Task: estimate the transition-state theory on r²SCAN+rVV10 result for the reaction NH3 → NH2* + H* on clean Mo(110) (supercell area 1.12 nm², p_gas = 10 Pa) (remark: this method missed its lab check on sticking probabilities).
Answer: E_a(from adsorbed state, 250 °C) in the Arrhenius rate law 0.60 eV, base-10 logarithm of the Arrhenius A factor for reaction from the adsorbed precursor state in s⁻¹ at 250 °C 11.8, log10 k_fwd (k_fwd in s⁻¹, adsorbed reactant) at 250 °C 6.1, log10 of the reverse rate constant in s⁻¹ at 250 °C -3.1 and log10 of the reaction probability at 250 °C 0.0

Q: What does a collision-limit estimate on ωB97M-V//PBE0-D3(BJ) give for the gas-phase reaction SbMe2(vinyl) → SbMe2 + vinyl (remark: not checked against measurements)?
A: The log₁₀ of the upper-bound high-pressure-limit rate coefficient in s⁻¹ at 200 °C is -12.0, the log₁₀ of the upper-bound high-pressure-limit rate coefficient in s⁻¹ at 300 °C is -6.6 and the log₁₀ of the upper-bound high-pressure-limit rate coefficient in s⁻¹ at 400 °C is -2.8.

Q: What does harmonic transition-state theory on rev-vdW-DF2 give for the elementary step CCC* → C2* + C* on Al3Ta(110) with Al termination (remark: this method missed its lab check on barriers; the surface itself rearranges)?
A: The 200 °C forward rate constant, log10(k/s⁻¹) is -16.9, the 300 °C forward rate constant, log10(k/s⁻¹) is -11.6, the 400 °C forward rate constant, log10(k/s⁻¹) is -7.9 and the base-10 logarithm of the per-site reverse rate constant in s⁻¹ at 300 °C and unit coverages is 6.1.

Task: estimate the HISS result for an O vacancy with added H near the interface of Al2O3 on GaN(0001) (a-Al2O3/GaN(0001) Ga-face, interface 1, 0.8 Å into the a-Al2O3) (remark: one site in one model; not checked against measurements).
Answer: detachment energy of hydrogen as a free atom, with the charge state staying at +1 3.67 eV and binding energy relative to an isolated H atom with the Fermi level at the conduction band minimum of GaN (positive = bound) 1.91 eV

Q: What does r²SCAN+rVV10 give for oxygen-deficient Y-doped rutile TiO2 (2 Ti-site Y and 1 O vacancy in 8 f.u.) (lowest-energy ordering found, stress-free Imm2 structure, ideal rutile setting with a ≤ b) (remark: not checked against measurements; undoped rutile TiO2 comes out much too soft; includes local shifts around the defects)?
A: The avg. Ti polar shift ∥ a is 0.082 Å, the mean polar off-centring of titanium along the b axis is 0.082 Å, the avg. Ti polar shift ∥ c is 0.000 Å and the ionic contribution to the polarization based on formal charges is 10.5 μC/cm².

Q: What does hybrid DFT (HSE06) give for oxygen vacancy (V_O) in amorphous indium gallium zinc oxide with In:Ga:Zn = 5:1:3 (simulation cell of 168 atoms, sample ID 3, Fermi level at the conduction band bottom, energies vs. ½O2) (remark: a learned potential made the glass; not checked against measurements)?
A: The E_f + E_m (lowest formation energy, long-range migration barrier), q = +2 is 3.00 eV.

Q: What does ωB97M-V//ωB97X-D3(BJ) give for gaseous MeC≡CMe (name: 2-butyne)?
A: The C 2p contribution to the hole orbital after ionisation without geometry relaxation is 86 %, the H 1s contribution to the hole orbital after ionisation without geometry relaxation is 12 % and the r.m.s. radius of the orbital that loses an electron on vertical ionisation is 1.5 Å.

Task: estimate the a collision-limit estimate on ωB97M(2)//PBE0-D3(BJ) with Lindemann falloff result for the gas-phase reaction AlH2(CH3CH(CH3)O) → AlH2(CH3CHO) + CH3 (remark: not checked against measurements).
Answer: lg(k_upper / s⁻¹) at 300 °C, 100 Pa of N2 -13.7

Task: estimate the HSE06 ΔSCF on r²SCAN+rVV10 geometries result for an N atom (bonded to H and 2 C) of intact adsorbed imidazole on silicon (100) surface in the 2×1 reconstruction with one chlorine atom bonded to each dimer atom (0.85 nm⁻² coverage) (remark: not checked against measurements; a bond of the surface opens; less sure, as electrons probably drifted into a level that the hole pulls down).
Answer: core-level N 1s binding-energy shift (relative to N bonded to H and 2 C in gaseous imidazole) 0.77 eV

Q: What does RPBE give for rhenium on a lattice site in Al (remark: the same calculation in PBEsol missed its lab check)?
A: The relaxation volume is -9.3 Å^3, the strain derivative of the formation energy under tensile biaxial strain in the (111) plane is 47 meV/% and the strain derivative of the defect formation energy under uniaxial tension along [100] is 13 meV/%.

Task: estimate the HSE06 (partly with r²SCAN force constants) + T-matrix result for Ge on Si's site in 3C-SiC in F-43m (neutral) (remark: not checked against measurements).
Answer: frequency of resonant phonon scattering 6.2 THz

Task: estimate the rev-vdW-DF2 result for the reaction cyclo[CCCHCHCHCH]* → CCHCHCHCHC* on Si-terminated C54-TiSi2(111) (remark: not checked against measurements).
Answer: energy of reaction with all species adsorbed separately 0.92 eV